| Compound | System | Functional | Remark | Core-level Al 2p3/2 binding energy (from the vacuum level of the adsorbate-free surface, calibrated to one measured line) [eV] |
|---|---|---|---|---|
| clean α-Al2O3(0001) | surface Al atom (bonded to 3 O, and to O of the adsorbate; 0.4 Å above the adsorbate-free surface's top heavy atom) beside reacted acetylacetone (enol) (split into C5H7O2 (on Al) and H (on O)), adsorbed at an areal density of 0.73/nm² | HSE06 ΔSCF on r²SCAN+rVV10 geometries | its calibration, in a metal, may not carry over; other products may be lower | 78.54 |